Computed values

HISS gives the (11-20) facet of SrMg2Rh [R3m] (11.5 Å slab) (remark: doubtful: it includes the strain energy of another functional's geometry) a surface formation energy of 0.73 J/m2.

HSE06 predicts that the (110) surface of Zr3AuC [Cmcm] (12.9 Å film) (remark: doubtful: it includes the strain energy of another functional's geometry) has a surface formation energy of 2.11 J/m2.

r2SCAN gives the (100) facet of NaLiTe [P4/nmm] (13.4 Å slab) a surface formation energy of 0.42 J/m2.

r2SCAN gives the (100) facet of V2Pd [P4/nmm] (5.9 Å slab) (remark: doubtful) a surface formation energy of 2.19 J/m2.

HSE06 predicts that the (010) facet of In2Al [Fddd] (9.7 Å slab) (remark: doubtful: it includes the strain energy of another functional's geometry) has a surface formation energy of 0.51 J/m2.

PBEsol predicts that the (101) facet of RuNi2Al3 [P4/mmm] (5.6 Å slab) has a surface formation energy of 2.61 J/m2.

PET-MAD-S 1.6 (machine-learned potential) predicts that the (010) facet of PdZn5 [Cmmm] (5.8 Å slab) has a surface formation energy of 1.18 J/m2.

MACE-MPA-0 (machine-learned potential) predicts that the (010) facet of LiLa2O3H [Immm] (5.6 Å slab) has a surface formation energy of 0.98 J/m2.

HISS predicts that the (010) facet of Ba3Ag4Sn2 [C2/m] (7.2 Å slab) (remark: doubtful: it includes the strain energy of another functional's geometry) has a surface formation energy of 0.66 J/m2.

r2SCAN+rVV10 predicts that the (001) facet of ordered Cd0.8Hg0.2O [I4/m] (9.4 Å slab) (remark: doubtful: it includes the strain energy of another functional's geometry) has a surface formation energy of 0.94 J/m2.

MACE-MPA-0 (machine-learned potential) predicts that the (11-20) facet of CaAu2Al [R-3m] (6.7 Å slab) has a surface formation energy of 0.77 J/m2.

optPBE-vdW predicts that the (101) facet of La2ReO5 [I4/m] (9.9 Å slab) (remark: doubtful: it includes the strain energy of another functional's geometry) has a surface formation energy of 1.23 J/m2.